DFT results

Compound, Symmetry, Theory, Remark, E_f [eV/atom]
Sn2ZnO3, C2/m, PBEsol+D3(BJ), doubtful: it includes the strain energy of another functional's geometry, -1.31